{"formula": "transition state of the gas-phase protolysis Ti(CH3)(NH2)Cp2 + NH3 → Ti(NH2)2Cp2 + CH4", "case": "on the singlet potential energy surface", "xc": "ωB97X-D3(BJ)", "H···C separation in the nascent bond [angstrom]": 1.71, "Mayer bond index for the forming H-C bond": 0.37}
{"formula": "TaN(001)–amorphous SiO₂–TaN(001) junction with O added at an areal density of 4.0 nm⁻²", "case": "Ta atom (bonded to 1 O at 2.04 Å and 5 N at 2.07 to 2.31 Å; bonded to the added O; 2.1 Å into the electrode from the electrode's outer plane) at interstitial O (3.3 Å into the electrode from the electrode's outer plane) in a stack", "xc": "LAK ΔSCF on r²SCAN geometries", "remark": "atoms' shifts narrowly missed their lab check; one small model of the interface; includes a wider rearrangement of the stack", "EB^F(Ta 4f, solid) − EB^V(Ta 4f, TaF₅ gas) [eV]": -11.64, "ΔBE of Ta 4f (reference: mean line inside the electrode, defect absent) [eV]": 0.09}
{"formula": "gaseous AlH(NH2)", "case": "name: amidohydridoaluminium", "xc": "G0W0@ωB97X-D3(BJ)//ωB97X-D3(BJ)", "remark": "not checked against measurements", "binding energy of the occupied level numbered 7 from the HOMO, degenerate sets counted once [eV]": 16.5, "binding energy of the occupied level numbered 8 from the HOMO, degenerate sets counted once [eV]": 26.2}
{"formula": "diffusion of the pair of substitutional S and a vacancy on Ni sites along the (110) twin boundary in MnP-type NiSi", "xc": "r2SCAN", "remark": "not checked against measurements", "energy of the defect at the boundary minus that of the same defect in bulk NiSi [eV]": -0.86}
{"formula": "alpha-quartz SiO₂", "case": "substitutional sulfur on the oxygen site neighboring substitutional magnesium on the silicon site (S_O–Mg_Si), charge +1, spin 1/2, about C1 symmetry, nucleus: O with 1 Si at 1.57 Å and 1 Mg at 1.84 Å, 3.06 Å from the atom with the most spin", "xc": "HSE06", "remark": "this charge is never the stable one", "¹⁷O HFC principal value Aii (lowest in magnitude) [MHz]": -2.77, "oxygen-17 hyperfine interaction tensor eigenvalue with the middle absolute value [MHz]": -2.91, "principal component of A(¹⁷O) with the largest absolute value [MHz]": -7.14, "core correction A1c to the ¹⁷O Fermi-contact hyperfine coupling [MHz]": 0.92}
{"formula": "gaseous Mo(tBu)Cl5", "case": "name: (tert-butyl)pentachloromolybdenum", "xc": "binary-encounter-Bethe (BEB) theory on G0W0 levels//ωB97X-D3(BJ)", "remark": "not checked against measurements", "σ_ion (total, electron impact, 10 eV) [Å²]": 0.0736, "σ_ion (total, electron impact, 12 eV) [Å²]": 1.30, "σ_ion (total, electron impact, 15 eV) [Å²]": 5.59, "σ_ion (total, electron impact, 20 eV) [Å²]": 14.0, "σ_ion (total, electron impact, 30 eV) [Å²]": 25.1, "σ_ion (total, electron impact, 50 eV) [Å²]": 33.6}
{"formula": "HfSi(210) surface reaction SiHBr* → SiH* + Br* (Si-terminated slab, cell edges b < c < a)", "xc": "rev-vdW-DF2", "transition-state Si–Br bond length for the bond being broken [angstrom]": 3.14, "imaginary frequency of the transition state (magnitude, rigid slab) [1/cm]": 40, "net Bader charge of the adsorbate at the transition state [e]": -0.84, "ZPVE correction to the forward barrier height [eV]": -0.02}
{"formula": "oxygen vacancy with 2 incorporated fluorine atoms near the interface of amorphous La₂O₃ on amorphous SiO₂", "case": "0.5 Å into the a-La₂O₃ from interface 1", "xc": "TASK", "remark": "one site in one model; a metastable level in HSE06; the same calculation in HSE06 missed its lab check", "thermodynamic transition level ε(-1/-2) relative to the valence band maximum of amorphous La₂O₃ [eV]": 2.33}
{"formula": "β-Ga₂O₃", "sg": "C2/m, no. 12", "case": "substitutional molybdenum on the gallium site (Mo_Ga), on Ga bonded to 4 O at 1.84 Å on average, magnetization 0 μB per cell at charge +3 and 1 μB per cell at charge +2, not the lowest-energy form at charge +2", "xc": "HSE06", "remark": "such barriers missed their lab check, and real ones can be far lower", "classical barrier for electron capture at charge state +3 (configuration-coordinate diagram) [eV]": 0.39, "ΔEb for e⁻ capture (Marcus), initial charge state +3 [eV]": 0.30}
{"formula": "Re diffusion along the coincidence interface of Mo(001) with TiN(001)", "case": "domain-matched at 8:9 surface unit cells, 45° twist, TiN carrying strains of -0.7% and -0.7%", "xc": "r2SCAN", "remark": "this method missed its lab check; an idealized interface", "ΔE_sub of Re relative to the most stable Re state there [eV]": 0.00, "energy of the Re_Mo–v_Mo pair above the most favourable Re configuration there [eV]": 0.84, "relative energy of the Re interstitial or interstitialcy, referenced to the most stable Re state there [eV]": 2.11}
{"formula": "monoclinic ZrO₂", "case": "oxygen vacancy neighboring substitutional gallium on the zirconium site (V_O–Ga_Zr), charge -2, spin 1/2, on the O site with 3 Zr at a mean 2.09 Å, about C1 symmetry, nucleus: O with 4 Zr at 2.15 to 2.27 Å, 3.98 Å from the atom with the most spin", "xc": "PBEsol on HSE06 geometries", "isotropic hyperfine interaction with the oxygen-17 nucleus [MHz]": -0.64, "anisotropic ¹⁷O hyperfine coupling constant b (A∥ = a + 2b) [MHz]": -2.67, "oxygen-17 quadrupole coupling constant (QCC) [MHz]": -0.55, "Voronoi spin population of the atom [electrons]": 0.033}
{"formula": "HfO₂(1̄11) (monoclinic, fluorinated surface, 18.3 F/nm²)", "case": "reaction Hf* + F* + H(Me2amd)(g) → Hf(Me2amd)* + HF(g) (Me2amd = N,N'-dimethylacetamidinate) at a top Hf atom (originally bonded to 6 F; already out on the surface, 6.3 Å from its lattice site), on a reconstructed surface, cell area 1.31 nm²", "xc": "r²SCAN+rVV10", "remark": "not checked against measurements; the surface has many rebuilt forms, and lower ones may exist; the surface is metastable, as it has a lower form", "reaction energy of ligand uptake [eV]": -0.04}
{"formula": "HfO₂/SiO₂/Si(110)", "case": "Hf atom (bonded to 5 O at 2.00 to 2.18 Å and 1 H at 2.04 Å; bonded to the added H; 4.0 Å into the amorphous HfO2 from the SiO2/HfO2 interface nearest the channel's lower face) at interstitial H (charge -1; 3.7 Å into the amorphous HfO2 from the SiO2/HfO2 interface nearest the channel's lower face) in a stack", "xc": "PBEsol ΔSCF on HSE06 geometries", "remark": "atoms' shifts narrowly missed their lab check; one small model of the interface; includes a wider rearrangement of the stack; a final state kept from drawing electrons into an empty level; the frozen core made Hf's shifts 21% too large in test molecules", "Hf 4f binding energy shift relative to the average inside the defect-free amorphous HfO₂ [eV]": -0.21, "Hf 4f binding energy shift due to initial-state effects, relative to the line averaged over the interior of the amorphous HfO₂ before the defect is introduced [eV]": -0.14, "core-hole relaxation contribution to the Hf 4f chemical shift vs. the defect-free a-HfO₂ interior average [eV]": -0.07}
{"formula": "adsorbate-free Al(111) surface", "case": "ordered monolayer of the carboxylic acid C8H8O2 (R-COOH → RCOO* + ½ H2, R = benzyl), 4.15 × 10¹⁴ molecules/cm², 2 per cell", "xc": "BEEF-vdW on rev-vdW-DF2 geometries", "remark": "this kind of calculation missed its lab check; such changes were mostly too negative; a thicker slab binds a little more weakly", "WF shift vs. uncoated substrate [eV]": -1.17}
{"formula": "MeCp* layer on Ir(100)", "case": "simulation cell of 1.19 nm² in the surface plane", "xc": "optB88-vdW//rev-vdW-DF2", "remark": "not checked against measurements", "average formation energy per adsorbed species at 0.8 per square nanometre, relative to CH₄ and H₂ in the gas phase [eV]": 3.42, "average formation energy per adsorbed species at 1.7 per square nanometre, relative to CH₄ and H₂ in the gas phase [eV]": 3.46, "average formation energy per adsorbed species at 2.5 per square nanometre, relative to CH₄ and H₂ in the gas phase [eV]": 3.69, "average formation energy per adsorbed species at 3.4 per square nanometre, relative to CH₄ and H₂ in the gas phase [eV]": 4.01}
{"formula": "tetragonal Ti₂CN", "sg": "I4₁/amd, no. 141", "case": "interstitial chlorine diffusion, at rest Cl takes a site of C and pushes that atom out, at the highest saddle for diffusion in three dimensions, Cl next to 2 N and 4 Ti and 2 C, host N displaced off the lattice sites", "xc": "r2SCAN", "remark": "rough, from a coarse k-mesh", "trace of the relaxation volume tensor [Å3]": 24.7}